First-principles data

formula; functional; remark; result
Ba(110) on LiAlO2(100) (γ-LiAlO2 structure); r2SCAN+rVV10 with HSE06 band edges; -; electron barrier 0.719 eV
a-La0.5Ti0.5O1.5N0.17/4H-SiC; r2SCAN with hybrid band edges; "a learned potential made the glass; this method failed a lab check: barrier for electrons"; electron barrier -0.134 eV
trigonal Ti6O (0001) on a c-BN (111)B substrate; r2SCAN+rVV10 with HSE06 band edges; this method failed a lab check: a barrier's change between two metals on one substrate; "electron barrier 4.57 eV; hole barrier 1.22 eV"
bcc Cr (110) on a tetragonal AgGaSe2 (101) substrate; r2SCAN+rVV10 with HSE06 band edges; this method failed a lab check: a barrier's change between two metals on one substrate; "electron barrier 0.771 eV; hole barrier 0.618 eV"
tetragonal Hf2Si (101) on a cubic AlAs (110) substrate; r2SCAN+rVV10 with HSE06 band edges; this method failed a lab check: a barrier's change between two metals on one substrate; "electron barrier 1.00 eV; hole barrier 0.979 eV"
monolayer InSe on VN(100); r2SCAN+rVV10 with HSE06 band edges; this method failed a lab check: a barrier's change between two contacts, against spectra; "electron barrier 0.0476 eV; hole barrier 2.36 eV"
fcc Au (100) on an orthorhombic Al4CO4 (010) substrate, fit 3; r2SCAN+rVV10 with HSE06 band edges; this method failed a lab check: a barrier's change between two metals on one substrate; "electron barrier 2.65 eV; hole barrier 2.56 eV"
bcc Ta (110) on a zinc-blende AlSb (110) substrate; r2SCAN+rVV10 with HSE06 band edges; this method failed a lab check: a barrier's change between two metals on one substrate; "electron barrier 0.797 eV; hole barrier 0.758 eV"